crystal, space group, system, theory, remark, result
gaseous La(NHMe)3, -, name: tris(methylamido)lanthanum, binary-encounter-Bethe (BEB) theory on Hartree-Fock orbitals with an ωB97M-V threshold, not checked against measurements, electron-impact TICS at 50 eV 20.5 Å²; electron-impact TICS at 70 eV 21.7 Å²; electron-impact TICS at 100 eV 21.1 Å²; electron-impact TICS at 200 eV 16.7 Å²; electron-impact TICS at 500 eV 9.78 Å²; electron-impact TICS at 1000 eV 5.92 Å²
InGaZnO4 in the amorphous state, -, "reaction In-O + HF → In-F + H-O of one molecule with one In-O bond, for one 2.2 Å bond chosen for a low-energy transition state, attacked In bonded to 5 O, leaving O bonded to 2 Zn and 2 In at 103°, 104° and 105° to that bond", PBE0-D3(BJ) on r2SCAN+rVV10 geometries, the same calculation in r2SCAN+rVV10 missed its lab check on reaction energies; a learned potential made the glass; other bonds change too; the search is unsure in glasses with a metal; the molecule falls apart with no barrier; includes a lasting rearrangement of the glass, "reaction energy ΔE referenced to the isolated molecule and the bare glass, negative if favorable -0.96 eV"
gaseous PCl2(NiPr2), -, name: dichloro(diisopropylamino)phosphine, G0W0@ωB97X-D3(BJ)//ωB97X-D3(BJ), -, "ionisation energy of occupied level 1, counted from the highest, degenerate levels grouped 9.2 eV; ionisation energy of occupied level 2, counted from the highest, degenerate levels grouped 9.6 eV; ionisation energy of occupied level 3, counted from the highest, degenerate levels grouped 11.0 eV; ionisation energy of occupied level 4, counted from the highest, degenerate levels grouped 11.6 eV; ionisation energy of occupied level 5, counted from the highest, degenerate levels grouped 11.8 eV; ionisation energy of occupied level 6, counted from the highest, degenerate levels grouped 12.0 eV"
amorphous In-Ga-Zn-O (In:Ga:Zn = 1:4:1), -, "Ga atom (bonded to 4 O; 3.56 Å from the defect) at an O vacancy (charge +2; the missing O was bonded to 3 In and 1 Ga; nearest metals In at 2.4 Å, In at 2.5 Å, In at 2.5 Å, Ga at 2.5 Å and Ga at 3.2 Å)", r2SCAN, "such values missed their lab check; a learned potential made the glass; includes a lasting rearrangement of the glass; the sign means little, as η is near 1", ⁷¹Ga C_Q -18.0 MHz; asymmetry ηQ of the quadrupole coupling tensor 0.98
"bare, unpassivated (101) surface of the anatase polymorph of TiO2", -, "C atom (bonded to 2 F and C; one of 2 alike) of intact adsorbed hexafluorobutadiene, at a coverage of 0.86/nm²", r2SCAN on r2SCAN+rVV10 geometries, "at best metastable, as a reacted form is lower; less sure, as electrons probably drifted into a level that the hole pulls down", "C Bader charge (core-hole state, incl. hole charge) 0.34 e; increase in the adsorbate's Bader electron population with the core hole (an overestimate of the charge transfer) 0.11"
diamond-cubic Ge, Fd-3m, "interstitial Ti, at the measured lattice, charge +1, spin 3/2, about Td symmetry, nucleus: Ge with 4 Ge at 2.45 Å, 6.19 Å from the atom with the most spin, mean of 12 alike", DD-PBE0 on HSE06 geometries, the isotropic part lacks core polarization, isotropic ⁷³Ge hyperfine constant -1.76 MHz; anisotropic ⁷³Ge hyperfine coupling constant b (A∥ = a + 2b) -0.05 MHz
tetragonal copper dialuminide (CuAl2), I4/mcm, "cleavage fracture on (001) planes, C16, cut across a 1.20 Å interlayer gap, leaving one Cu-terminated face and one Al-terminated face", r2SCAN, -, cleavage stress σ at an opening of 1.05 Å (unrelaxed) 14.5 GPa; cleavage stress σ at an opening of 1.4 Å (unrelaxed) 11.5 GPa; cleavage stress σ at an opening of 1.9 Å (unrelaxed) 7.52 GPa; cleavage stress σ at an opening of 2.6 Å (unrelaxed) 3.53 GPa; cleavage stress σ at an opening of 3.6 Å (unrelaxed) 1.04 GPa
wurtzite aluminum nitride, P63mc, "Si-vacancy pair (Si_Al–V_N), M_tot = 1 μ_B at q = -1, M_tot = 0 μ_B at q = -2, metastable state at q = -1", r2SCAN, one charge is never the lowest (negative U); such values missed their lab check, "lattice relaxation energy in charge state -1, starting from the relaxed structure of charge state -2 1.05 eV; mean number of phonons emitted (Huang–Rhys factor) on relaxing in charge state -1 from the charge -2 geometry 22; effective vibrational energy ħΩ of the charge -1 state along the -1/-2 configuration coordinate 42 meV; lattice relaxation energy in charge state -2, starting from the relaxed structure of charge state -1 0.94 eV; mean number of phonons emitted (Huang–Rhys factor) on relaxing in charge state -2 from the charge -1 geometry 22; effective vibrational energy ħΩ of the charge -2 state along the -1/-2 configuration coordinate 36 meV"
amorphous Si3N4 with 4.3 F and 4.3 NH per nm², -, "surface N atom (bonded to H and 2 Si, and to Al of the adsorbate; 0.8 Å below the adsorbate-free surface's top heavy atom) beside intact adsorbed AlCl3, coverage 0.86 per nm²", r2SCAN on r2SCAN+rVV10 geometries, "one small patch, and a learned potential made the glass; the surface is metastable, as it has a lower form", "ground-state partial charge on N from Bader analysis -2.03 e; N Bader charge (core-hole state, incl. hole charge) -1.63 e"
an Al dangling bond (backed by three N) with added H near the interface of Si3N4 on the polar faces of Al0.25Ga0.75N, -, "0.7 Å into the Al0.25Ga0.75N from interface 1, the metal face, (0001), of Al0.25Ga0.75N against Si3N4", HSE06, one site in one model, total spin magnetisation in charge state 0 0.00 Bohr magnetons
"aqueous conversion of [WO(C2H3O2)(OH)2(H2O)2] (distorted octahedral, doublet, ligand bound by 1 carboxyl O) to [WO(C2H4O2)(OH)3] (trigonal bipyramidal, doublet, ligand bound by 1 carboxyl O, protonated at carboxyl O)", -, "balanced by liquid water; ligand, in any protonation state: acetate", r2SCAN-D4/SMD//B3LYP-D4 with no outer waters, not checked against measurements, standard free energy change ΔG° at 25 °C 9.4 kJ/mol
polar o-Hf0.5Zr0.5O2 with 6.25% of the cations replaced by Sn, -, "(111) film with εxx = εyy = 0% in the film plane, one Hf15Zr15Sn2O64 SQS supercell, homogeneous reversal, former spacer layers carrying the polarization afterwards and former polar layers acting as spacers", r2SCAN+rVV10, -, average displacement of the anions with respect to the cations 0.560 Å; mean effective charge of an anion over its switching displacement -1.94 e
fluorine interstitial (F_i) in amorphous In2O3, -, "site where it relaxes to a fluoride ion in the -1 charge state, d(F–In) = 2.21, 2.22, 2.44 Å, EF = EC, μ_F = ½E(F2)", r2SCAN, a learned potential made the glass; not checked against measurements; one site in one model, formation energy in charge state -1 -2.93 eV
one F atom on free-standing graphene with a divacancy whose 4 rim atoms each carry one H, -, at the transition state for passing through, r2SCAN+rVV10, "the highest hop lies on one face, not in the crossing", host-sheet strain energy E_strain 1.37 eV; net magnetic moment 1 Bohr magnetons
amorphous oxide of Ga and Zn in the atomic ratio 1:2, -, "Zn atom (bonded to 4 O; 3.36 Å from the defect) at an O vacancy (charge +2; the missing O was bonded to 1 Ga and 3 Zn; nearest metals Zn at 2.1 Å, Ga at 2.3 Å, Zn at 2.5 Å, Zn at 2.7 Å and Zn at 2.9 Å)", r2SCAN, such values missed their lab check; a learned potential made the glass; includes a lasting rearrangement of the glass, ⁶⁷Zn quadrupole coupling constant (C_Q) -20.9 MHz; asymmetry ηQ of the quadrupole coupling tensor 0.70
dissociation of adsorbed Mo(NH2)(PF3) into adsorbed Mo(NH)(PF3) and H on Mo/N-terminated β-Mo2N(001), -, -, RPBE//rev-vdW-DF2, -, reaction barrier measured from the adsorbed reactant 1.58 eV
gas-phase ion-pair formation e⁻ + SnMe3(NMe2) → SnMe3⁻ + NMe2⁺ (rearranged) + e⁻, -, -, PBE0-D3(BJ)//ωB97X-D3(BJ), not checked against measurements, thermochemical threshold Eth(0 K) 6.98 eV
the reaction TaBr* → Ta* + Br* on Al-terminated Al3Ta(110) precovered with 2.9 I per nm², -, 1.4 nm² cell, harmonic transition-state theory on r2SCAN+rVV10//rev-vdW-DF2, the same calculation in rev-vdW-DF2 missed its lab check on clean surfaces' barriers; an adsorbed state may be short-lived, "log10 of the forward rate constant in s⁻¹ at 200 °C 8.4; log10 of the forward rate constant in s⁻¹ at 300 °C 9.2; log10 of the forward rate constant in s⁻¹ at 400 °C 9.7; log10 of the reverse rate constant in s⁻¹ at 300 °C, per site at unit coverages 10.3"
zinc blende silicon carbide, -, "Cu-for-Si substitution, spin magnetic moments of 2 and 3 μB in charge states +1 and 0, respectively", DD-r2SCAN, the spin is unsure; such values missed their lab check, "lattice relaxation energy in charge state +1, starting from the relaxed structure of charge state 0 0.19 eV; mean number of phonons emitted (Huang–Rhys factor) on relaxing in charge state +1 from the charge 0 geometry 2.7; effective vibrational energy ħΩ of the charge +1 state along the +1/0 configuration coordinate 53 meV; lattice relaxation energy in charge state 0, starting from the relaxed structure of charge state +1 0.20 eV; mean number of phonons emitted (Huang–Rhys factor) on relaxing in charge state 0 from the charge +1 geometry 2.8; effective vibrational energy ħΩ of the charge 0 state along the +1/0 configuration coordinate 56 meV"
O vacancy decorated with 2 F atoms near the amorphous SiO2/amorphous InGaZnO4 interface, -, "z = 1.3 Å into amorphous InGaZnO4, with z = 0 at interface 1", HSE06, one site in one model; a lower structure may be missing; its depth differs with its charge; not checked against measurements, "binding energy (positive if bound) relative to 2 separate atoms of interstitial F 5.1 Å into the amorphous InGaZnO4, Fermi level at the VBM of amorphous InGaZnO4 2.33 eV; dissociation energy into 2 separate interstitial F atoms 5.1 Å into amorphous InGaZnO4 (positive if bound), Fermi level at midgap in amorphous InGaZnO4 2.33 eV"
amorphous Ga-Zn oxide (Ga:Zn = 1:1), -, "O atom (neighbours Ga at 1.83 Å (which has 4 O), Ga at 1.83 Å (4 O), Zn at 1.99 Å (4 O)), defect-free, quenched sample 4, 1 eV broadening, energy scale calibrated to ZnO's measured peak", LAK with a full core hole on r2SCAN geometries, such values missed their lab check; a learned potential made the glass, O K-edge XANES onset energy at σ = 0.25 Mb 532.57 eV; intensity-weighted mean energy of the O K-edge absorption (528–548 eV) 538.89 eV; energy of the 1st of 2 peaks in the oxygen K-edge X-ray absorption spectrum 535.6 eV; energy position of oxygen K-edge XANES peak 2 of 2 539.1 eV
amorphous oxide of In and Zn in the atomic ratio 1:1, -, "O atom (neighbours Zn at 1.89 Å (which has 3 O), Zn at 1.99 Å (4 O), Zn at 2.10 Å (6 O), In at 2.19 Å (6 O); 2.65 Å from the defect) at an O vacancy (charge 0; the missing O was bonded to 1 In and 3 Zn; nearest metals In at 1.9 Å, Zn at 2.0 Å, Zn at 2.3 Å, Zn at 2.4 Å and In at 2.9 Å), 1 eV line broadening, absolute energy scale set by the measured peak of ZnO", r2SCAN with a full core hole, such values missed their lab check; a learned potential made the glass; it may ionize in a larger cell, O K-edge XANES onset energy at σ = 0.25 Mb 531.75 eV; intensity-weighted mean energy of the O K-edge absorption (528–548 eV) 538.65 eV; energy of the 1st of 2 peaks in the oxygen K-edge X-ray absorption spectrum 535.2 eV; energy position of oxygen K-edge XANES peak 2 of 2 538.3 eV
hexagonal titanium (Ti), P63/mmc, "suspended (10-10)-oriented film, 0.51 nm in thickness,, atomic layers: 4, termination: Ti (both surfaces), as-cut outer layer spacing: 0.85 Å", r2SCAN, "magnetic here, unlike the bulk, perhaps spuriously", separation of atomic planes 1 and 2 from the top after relaxation 0.948 Å; separation of atomic planes 2 and 3 from the top after relaxation 1.387 Å; separation of atomic planes 3 and 4 from the top after relaxation 0.948 Å
hexagonal gallium nitride, -, "Li-Mn pair (Li_Ga–Mn_Ga), charge -1, Cs symmetry, local vibrational mode: the 4th highest of 7, in a phonon gap", r2SCAN, "its lab check passed, but had no case like this", Δω_harm (⁷Li → ⁶Li at the defect) 8.2 cm-1